ThCr2Si2-type SrCo2Si2, neutral antisite Si on the Co sublattice, relative to the pure elements, supercell of 25 atoms | GAM (remark: doubtful: it relaxed to a cell whose proportions differ from the given one's by over 8%) | E_f: 0.06 eV
(110) Sc4ZrPd5 surface in P4/mmm, film 9.1 angstroms in thickness | BLYP | work function Φ: 2.78 eV
KSrNb2O6 in Cmmm, O-site Se (site 2 of 2), 1 out of 18 | DFT (r2SCAN) | N(E) within ~0.4 eV of E_F: 0.196 states/eV per atom
IrPtNi2Al4 in Cm, Ni-site Cu (next to 8 Al, 4 Ir, 1 Ni and 1 Pt), 1 out of 8 | hybrid DFT (HSE06) | substitutional energy: 0.73 eV
NbV2 in P63/mmc, (10-10) surface, 8.7 Å film | HSE12s | work function Φ: 3.90 eV
Li3UO4 in I4/mmm, neutral U monovacancy, 40-site supercell | DFT-PBEsol | mean radial displacement of the defect's first coordination shell (positive outward): 0.241 Å | maximum host-atom displacement: 0.370 Å
La4Y2O9 in P1 | hybrid DFT (HSE06) | cell parameter a: 3.857 Å | cell length b: 6.044 Å | c lattice constant: 10.10 Å
(100) HfTiBi surface in Pnma, film 10.9 angstroms in thickness | rev-vdW-DF2 | N(E) within ~0.2 eV of E_F: 0.954 states/eV per atom
ordered Sn3Te0.5Se1.5S2 in P1 | PET-OMat-S (machine-learned potential) | ΔE_f: -0.35 eV/atom
TiPt8, (100)-oriented slab, ca. 8 Å thick, outermost platinum exchanged for palladium | DFT-PBEsol | mean NN distance: 2.671 Å | geometric thickness (center to center of the outermost atoms): 6.862 Å | distance from a substituent to the closest unsubstituted atom of the slab: 2.647 Å
BaAlSnH, (11-20)-oriented slab, thickness: approx. 11 Å, indexing: ordered cell, substitution: I for outermost H | HISS | E_vac − E_VBM: 4.57 eV
(010) ordered W0.5Mo0.5Ge0.5Si1.5 surface in Cmcm, film 4.0 angstroms in thickness | hybrid DFT (HSE06) | theoretical VBM–CBM gap: 0.00 eV
(100) Sr2ZnWO6 surface in I4/m, film 11.1 angstroms in thickness | DFT (LDA) | E_vac − E_VBM: 5.49 eV
CaGe2O5 in Pbam | N12 (remark: doubtful: it includes the strain energy of another functional's geometry) | ΔE_f: -2.14 eV/atom
Co3Al in I4/mmm | DFT (r2SCAN) | v_L (polycrystal): 6.410 km s⁻¹ | transverse elastic wave velocity in the polycrystal: 3.529 km s⁻¹ | Debye temperature (elastic): 521.5 K
VW in Pm-3m, Ti substituting for V, 1 in 16 | r2SCAN+SOC | N(E) within ~0.4 eV of E_F: 0.927 states/eV per atom
Pb7S3Se4 in C2/m, S-site Br (site 1 of 2), 1 out of 9 | revTPSS | theoretical largest energy gap near the Fermi level: 0.424 eV | theoretical highest occupied to lowest unoccupied eigenvalue gap: 0.000 eV
FeCo3Ni8 in P-31m, Ni-site Au (next to 3 Fe and 9 Ni), 1 out of 24 | MS-PBEl (remark: doubtful) | M_tot per cell: 39.94 μ_B
ordered Ge0.625Si0.375 in P-4m2, neutral Si monovacancy (next to 2 Ge and 2 Si), 32-site supercell | DFT (r2SCAN) | mean radial displacement of the defect's first coordination shell (positive outward): -0.123 Å | maximum host-atom displacement: 0.242 Å
(110) Ta2VFe surface in P4/mmm, film 4.3 angstroms in thickness | DFT (r2SCAN) | N(E) within ~0.2 eV of E_F: 0.798 states/eV per atom | electron spin polarization in an energy window around E_F: -30.70 % | largest local spin magnetic moment μ_spin: 1.649 μ_B
Al2GeS in I-42d | rSCAN | orientationally averaged effective hole mass (harmonic average): 0.550 m0
Pd7In in Fm-3m, In-site Pb, 1 out of 4 | r2SCAN+SOC | N(E) within ~0.4 eV of E_F: 1.125 states/eV per atom
(100) K2CuVS4 surface in Fddd, film 5.3 angstroms in thickness | hybrid DFT (HSE06) | largest local spin magnetic moment μ_spin: 1.814 μ_B
Ba2CoB2O6 in C2/m | DFT (r2SCAN) (remark: not the ground state; doubtful) | CBM effective mass: 5.08 m0